First-principles data

[r2SCAN+rVV10] (101) surface of α-cristobalite SiO2 bearing 2.4 trimethylsiloxy and 2.4 OH groups per square nanometer, W atom (in a molecule with no bond to the surface; bonded to 4 N) of intact adsorbed W(NtBu)2(NMe2)2, coverage = 0.61/nm2 (remark: one of several forms of this termination): shortest bond length W-N = 1.77 Å, longest bond length W-N = 1.97 Å, height above the adsorbate-free surface's top heavy atom = 1.8 Å